DFT results

At the RPBE at r2SCAN's lattice level, a hydrogen interstitial next to an oxygen interstitial in 4H-silicon carbide (4H host, defect with charge +1 and Cs point-group symmetry) shows a H-C bond distance at the defect site of 1.100 angstrom and an O-C bond distance at the defect site of 1.421 angstrom.